Task: estimate the PBE0-D3(BJ) result for the gas-phase reaction ZrEtCl3 → ZrCl3 + Et (remark: not checked against measurements).
Answer: bond dissociation enthalpy at 298 K 267.7 kJ/mol and reaction entropy at 298 K and 1 bar 171 J/(mol K)